Simulation summary

Within GGA-PBEsol, BaSrTi2O6 in No. 160 (remark: doubtful: the cell and its end members may not have kept one structure) is found to have an energy relative to the composition-weighted average of BaTiO3 and SrTiO3 in their R3m forms of 7.710 meV atom⁻¹.
BaSr2Ti3O9 in No. 156 was studied in GGA-PBEsol (remark: doubtful: it includes the strain energy of another functional's geometry), where its energy relative to the composition-weighted average of BaTiO3 and SrTiO3 in their R3m forms equals 4.416 meV atom⁻¹.